With r2SCAN, we obtain for the (100) AcAs surface (Fm-3m, No. 225) a surface energy per unit area of 0.60 J/m^2.
With r2SCAN, we obtain for the (010) surface of Ga2Sn2S5 (Pna21) a surface energy per unit area of 0.35 J/m^2.